HSE06-D3(BJ)//r²SCAN+rVV10 run on amorphous SiO2 with an OH coverage of 4.1 nm⁻², etch step (*O)3Si(OH) + HF(g) + H2O(g) → (*O)3SiF + H2O(g) + H2O(g) (HF replacing OH, with H2O as the proton's relay), at a site where one Si atom starts bonded to O at 1.60, O at 1.63, O at 1.64, O at 1.64 Å, 1.45 nm² cell (remark: not checked against measurements; one patch of a glass that a learned potential made; one site of one small amorphous model; the surface is metastable, as it has a lower form) finished: joint adsorption energy of both molecules prior to reaction, with negative values for bound states = -1.33 eV, ΔE_r from isolated reactants to desorbed products = -0.29 eV, reaction energy from the separated reactants to the adsorbed products, before desorption = -1.22 eV, combined desorption energy of the two gas-phase products = 0.93 eV